First-principles data

DFT (LDA) gives NiAs-type AlP (P63/mmc) (at 4 GPa) a frequency of the lowest Γ-point optical mode (negative values denote imaginary frequencies) of 208.9 cm^-1. DFT (LDA) predicts that fluorite-type cobalt disilicide (Fm-3m) has a frequency of the lowest Γ-point optical mode (negative values denote imaginary frequencies) of 344.6 cm^-1. DFT-r2SCAN gives Ta4W (I4/m) a frequency of the lowest Γ-point optical mode (negative values denote imaginary frequencies) of 119.1 cm^-1. DFT-HSE06 predicts that trigonal barium silicide (-0.75% isotropic strain within the (10-10) plane) has a frequency of the lowest Γ-point optical mode (negative values denote imaginary frequencies) of 142.8 cm^-1.